When interstitial P diffusion in tetragonal Al3 Ti1 [I4/mmm] (via kick-out of Al by P, along the fastest diffusion direction, [001]) is calculated with RPBE + harmonic transition-state theory on rescaled r²SCAN geometries and vibrations (remark: not checked against measurements; most of the impurity would be trapped at vacancies, so a measured diffusivity would be lower), the log10 of the diffusivity in m²/s (100 °C) is -21.6, the log10 of the diffusivity in m²/s (400 °C) is -14.4, the log10 of the diffusivity in m²/s (800 °C) is -11.1, the activation energy of diffusion (Arrhenius slope at 400 °C) is 1.19 eV and the log10 of the diffusion prefactor D0 in m²/s (400 °C) is -5.5.